AgZn3ScSe5 [P3m1] / r2SCAN+rVV10 / volume: 22.1 Å^3/atom
CoGaGe2 [R-3m] / r2SCAN / magnetic moment per atom: 0.00 μ_B/atom
MnRhZrO5 [Pbam] / r2SCAN+U / largest atomic magnetic moment: 3.74 μ_B / μ_0M: 0.54 T / absolute value of the spin polarization at E_F: 100 % / ferromagnetic stabilization energy relative to the lowest competing magnetic order: 9 meV per magnetic atom
Ta7BiP [Cm] / r2SCAN+rVV10 / calculated VBM–CBM gap: 0.00 eV
CuIn2Si2N5 [Cmc21] / r2SCAN+rVV10 / magnetic moment per atom: 0.00 μ_B/atom
YHg2 [P6/mmm], (10-12) surface plane / r2SCAN / surface energy σ: 0.90 J m-2
Ga16Si [P4_2/n], no spin / r2SCAN / density ρ: 5.83 g/cm3 / cohesive energy E_c: 2.87 eV atom⁻¹ / total density of states (TDOS) at E_F: 0.196 per eV per atom
hexagonal V5Si3 / r2SCAN (remark: the magnetic order is undecided) / largest atomic magnetic moment: 0.73 μ_B / μ_0M: 0.21 T / absolute value of the spin polarization at E_F: 3 %
Ir3Cu5 [P4_132] / r2SCAN / volume: 12.7 Å^3/atom
MoMn [Cmme] / r2SCAN / largest atomic magnetic moment: 3.70 μ_B / μ_0M: 0.00 T / absolute value of the spin polarization at E_F: 0.00 % / ferromagnetic stabilization energy relative to the lowest competing magnetic order: -173 meV per magnetic atom
TaMo2AlB4 [Pmmm] / r2SCAN / formation enthalpy: -0.60 eV atom⁻¹
Ga4As3P [I-42m] / r2SCAN / volume: 22.1 Å^3/atom
AgPdF3 [R-3c] / HSE06 / calculated E_g^dir: 3.48 eV
V2MoO8 [P-1] / r2SCAN+rVV10 / magnetic moment per atom: 0.00 μ_B/atom
Mn5SiO12 [Cmmm], (100) surface / r2SCAN / surface energy σ: 1.16 J m-2
Ti2Se5 [P2_1/m] / r2SCAN+rVV10 / calculated VBM–CBM gap: 0.09 eV